LiSr3TaO6 in #167 by HSE06, of the electrons alone, at long wavelengths => birefringence Δn 0.023, optical refractive index 1.874
Na3PS4 in I-43m by r2SCAN, of the electrons alone, at long wavelengths => birefringence Δn 0.000, optical refractive index 1.997
Bi2OS2 in P4/nmm by r2SCAN, of the electrons alone, at long wavelengths => birefringence Δn 1.096, optical refractive index 3.682
Fr2SiF6 in #225 by HSE06, of the electrons alone, at long wavelengths => birefringence Δn 0.000, optical refractive index 1.400
BiSbTeS2 in #160 by r2SCAN, of the electrons alone, at long wavelengths => birefringence Δn 1.112, optical refractive index 4.140
Mg(SeCN)2 in #12 by r2SCAN, of the electrons alone, at long wavelengths => birefringence Δn 0.425, optical refractive index 1.858
NaCaAs in #62 by r2SCAN, of the electrons alone, at long wavelengths => birefringence Δn 0.027, optical refractive index 2.747
demicheleite-(Cl) (BiSCl) in Pnma by r2SCAN, of the electrons alone, at long wavelengths => birefringence Δn 0.229, optical refractive index 2.842
lithium hexafluorostannate in #162 by HSE06, of the electrons alone, at long wavelengths => birefringence Δn 0.004, optical refractive index 1.450
CsPbPSe4 in #62 by r2SCAN, of the electrons alone, at long wavelengths => birefringence Δn 0.390, optical refractive index 2.428
ThHgAsP in #156 by HSE06, of the electrons alone, at long wavelengths => birefringence Δn 0.223, optical refractive index 3.750
ferroelectric LiTaO3 in R3c by HSE06, of the electrons alone, at long wavelengths => birefringence Δn 0.003, optical refractive index 2.080 [experimental value: size of the birefringence 0.006 (single crystal, at 589 nm), refractive index 2.18 (single crystal, at 633 nm, listed as n0)]